Calculated properties

Formula; Space group; Theory; Remark; ΔH_mix relative to BeZnS2 (Cm) and BeZnTe2 (Cm) [meV per atom]
Be2Zn2TeS3; Cm; hybrid DFT (HSE06); doubtful: it includes the strain energy of another functional's geometry; 49.37